First-principles data

With DD-r2SCAN, we obtain for a substitutional chromium impurity at the germanium site (CrGe) in rutile GeO₂ (net spin 1 μB at charge +1 and 2 μB at charge 0) a transition level above valence band (+1/0) of 0.39 eV and a transition level below conduction band (+1/0) of 4.61 eV. Calculations on SiH2(NHtBu)2 adsorbed on bare hexagonal La2O3(0001) (coverage 0.83 per nm², intact) with r2SCAN+rVV10 yield a deformation energy of the surface of 0.93 eV, a deformation energy of the adsorbate of 2.76 eV, an interaction energy of the deformed adsorbate and surface of -5.41 eV and a nonlocal dispersion term of the adsorption energy of -0.76 eV.